When a C atom (bonded to 3 F and C) of intact adsorbed CF3COOH on bare m-HfO2(-111) surface (coverage 0.76 per nm²) is calculated with r2SCAN ΔSCF on r2SCAN+rVV10 geometries (remark: not checked against measurements; at best metastable, as a reacted form is lower; a bond of the surface opens), the C 1s core-level shift (CLS) from the line of C with bonds to 3 F and to C in gas-phase CF3COOH is -2.08 eV, the C 1s BE shift due to initial-state effects (ref. C bound to 3 F and C in CF3COOH vapour) is -0.81 eV and the relaxation contribution to the C 1s chemical shift, referenced to carbon bonded to 3 F and one C in the free CF3COOH molecule is -1.27 eV. When a C atom (bonded to H and 2 C; one of 3 alike) of intact adsorbed pyridine on hydroxylated m-ZrO2(-111) slab with 4.5 bridge-bonded OH per nm² of surface (coverage 0.75 per nm²) is calculated with HSE06 ΔSCF on r2SCAN+rVV10 geometries (remark: not checked against measurements), the ΔEB(C 1s) vs. C bonded to H and 2 C in pyridine gas, averaged over 3 such atoms is -0.43 eV. We ran HSE06 ΔSCF on r2SCAN+rVV10 geometries on a C atom (in C6H18N3Zr; bonded to 3 H and C; one of 2 alike) of the adsorbed product of the step N-Zr(NEtMe)3* + NH3 → N-Zr(NH2)(NEtMe)2* + HNEtMe (earlier: Zr(NEtMe)4 binds at N-H and loses NEtMe as HNEtMe) on (0001) surface of β-Si3N4 with NH2 and NH coverages of 6.0 and 6.0 nm⁻² (coverage 0.67 per nm²) (remark: not checked against measurements; the product may have lower forms) and found that its ΔEB(C 1s) versus C bonded to 3 H and C in Zr(NMeEt)4 vapour is -1.45 eV. We ran PBEsol ΔSCF on r2SCAN+rVV10 geometries on a C atom (bonded to 3 H and C; one of 3 alike) of intact adsorbed tBuOH on (2×2)-O/Ru(0001) (0.25 ML, hcp hollow) (coverage 0.99 per nm²) (remark: not checked against measurements; the hole is probably overscreened in this small cell) and found that its core-level C 1s binding-energy shift (relative to C bonded to 3 H and C in gaseous tBuOH, after adding the adsorbate-free surface's work function) is -0.47 eV. We ran r2SCAN ΔSCF on r2SCAN+rVV10 geometries on a C atom (in C4H13N2Si; bonded to 3 H and N; one of 4 alike) of the adsorbed product of the step O-H* + SiH(NMe2)3 → O-SiH(NMe2)2* + HNMe2 on hydroxylated α-Al2O3(0001), with 5.1 terminal OH and 5.1 bridging OH per nm² (coverage 0.73 per nm²) (remark: not checked against measurements; the product may have lower forms) and found that its ΔBE(C 1s) vs. C bonded to 3 H and N in SiH(NMe2)3(g) is -0.43 eV, its C 1s XPS binding energy shift due to initial-state effects, relative to C attached to 3 H and N in 3DMAS vapor is 0.51 eV and its relaxation contribution to the C 1s BE shift relative to C bonded to 3 H and N in the free SiH(NMe2)3 molecule is -0.94 eV. When a C atom (bonded to 2 H, C and Zn) of intact adsorbed ZnEt2 on uncovered (110) face of tungsten (coverage 0.88 per nm²) is calculated with RPBE ΔSCF on r2SCAN+rVV10 geometries (remark: not checked against measurements; at best metastable, as a reacted form is lower), the core-level C 1s binding-energy shift (relative to C bonded to 2 H, C and Zn in gaseous ZnEt2, after adding the adsorbate-free surface's work function) is -1.64 eV. We ran r2SCAN ΔSCF on r2SCAN+rVV10 geometries on a C atom (in C6H16HfN2O; bonded to 3 H and C; one of 2 alike) of the adsorbed product of the step O-Hf(NEtMe)3* + O → O-HfO(NEtMe)2* + NEtMe (earlier: Hf(NEtMe)4 binds at O-H and loses NEtMe as HNEtMe) on α-cristobalite SiO2(101) surface with 4.9 single silanol groups per nm² (coverage 0.61 per nm²) (remark: not checked against measurements; the product may have lower forms) and found that its carbon 1s core-electron binding energy shift (ΔCEBE) from the C site with 3 H and one C as bonded neighbours in an isolated TEMAH molecule is 0.17 eV, its initial-state component of the C 1s core-level binding energy shift, referenced to C bonded to 3 H and C in isolated gas-phase Hf(NEtMe)4 is 1.04 eV and its ΔEFS for C 1s relative to C bonded to 3 H and C in gaseous Hf(NEtMe)4 is -0.87 eV.